Calculated properties

| crystal | space group | system | theory | remark | result |
|---|---|---|---|---|---|
| ordered Cd0.6Zn0.4Te | No. 119 | - | PET-OMAD-S (machine-learned potential) | - | volume 31.7 Å³/atom |
| VFe4AlSi2 (vanadium iron aluminum silicide) | No. 166 | ε_biax = -2.25% in the (10-10) plane, all other strains zero | LDA | - | calculated band gap 0.23 eV |
| SrCa3O4 | Pm-3m | +3% biaxial strain in the (001) plane, other dimensions held | EV93 | - | mean electronic relative permittivity 3.645; long-wavelength refractive index (mean over directions) 1.909; birefringence (extraordinary less ordinary index) 0.009 |
| intermetallic Ti6AuPd | No. 200 | - | GGA-PBEsol | - | phonon-limited resistivity at 300 K 46.2 μΩ cm |
| ordered CdS0.2Te0.8 | No. 160 | - | DD-r2SCANH | - | calculated smallest direct gap 1.424 eV |
| ZrSn2C3 (zirconium tin carbide) | No. 44 | - | GGA-PBEsol | - | transverse speed of sound in a polycrystal 2.851 km/s; elastic Debye temperature 377.1 K |
| RbVCl6 | C2/m | - | TPSSh | doubtful: it relaxed to a cell whose proportions differ from the given one's by over 8% | calculated band gap 1.72 eV |
| Cd2Be2S3Se | Pmm2 | - | DD-PBE0 | - | calculated smallest direct gap 2.956 eV |
| VSn | I4/mmm | - | r²SCAN | - | resistivity times mean free path, ρλ (in the basal plane) 11.01 10⁻¹⁶ Ω m²; resistivity times mean free path, ρλ (along c) 58.23 10⁻¹⁶ Ω m² |
| NbV3Fe4Sb4 (niobium vanadium iron antimonide) | No. 215 | - | PET-OMat-S (machine-learned potential) | - | bulk modulus 135 GPa |
| Cd3HgSTe3 | P3m1 | - | BEEF-vdW | - | volume 34.8 Å³/atom |
| Zn2C (zinc carbide) | No. 194 | - | LAK | doubtful: it includes the strain energy of another functional's geometry | formation energy 0.89 eV/atom |